Compound	Case	Functional	Remark	Result
W(110) (clean surface)	reaction MoCl5 → MoCl4* + Cl* at a full inhibitor layer of phenol (bound by phenol → C6H5O* + ½ H2; 2.7 per nm²), surface cell area 1.48 nm², p = 10 Pa	transition-state theory on rev-vdW-DF2//r²SCAN+rVV10	not checked against measurements; a higher saddle may lie on the way; the inhibitors move aside, over an unknown barrier; with estimated vibrations	common logarithm of the forward reaction rate coefficient (per second, from the adsorbed state) at 400 °C 3.4
amorphous HfO2 with 6.7 F per nm²	reaction Hf(MeCp)2Me(OMe) → Hf(MeCp)2(OMe)* + Me* (Hf(MeCp)2Me(OMe) = methoxo(methyl)bis(methylcyclopentadienyl)hafnium), 1.19 nm² cell, gas at 10 Pa	transition-state theory on optB88-vdW//r²SCAN+rVV10	r2SCAN+rVV10 missed its lab check on sticking probabilities; a lower path may exist; crowded by its periodic images; one patch of a glass that a learned potential made; the slab has a lower form	common logarithm of the forward reaction rate coefficient (per second, from the adsorbed state) at 250 °C 4.6